First-principles data

otherwise clean GaAs(110) at ε_∥ = −3.0%, reaction H* + H* → H2(g) (recombinative desorption) at two bonded surface atoms (Ga-H and As-H), surface supercell of 1.27 nm² by r2SCAN+rVV10 → Bader charge of the reacting As atom at the transition state -0.54 e, Bader charge of the reacting Ga atom at the transition state 0.81 e
otherwise uncovered (110) surface of InAs, reaction Ga(CH3)2* → GaCH3* + CH3* (decomposition of an adsorbed fragment; the group's CH3 moves to a surface In atom that is bonded to its site, and its Ga atom bonds to a surface As atom that is two bonds from its site) at two bonded surface atoms (In-CH3 and As-Ga(CH3)2), surface supercell of 1.57 nm² by r2SCAN+rVV10 → Bader charge of the reacting As atom at the transition state -0.89 e, Bader charge of the reacting In atom at the transition state 0.87 e, Bader charge of the reacting Ga atom at the transition state 1.02 e, Bader charge of the reacting C atom at the transition state -0.48 e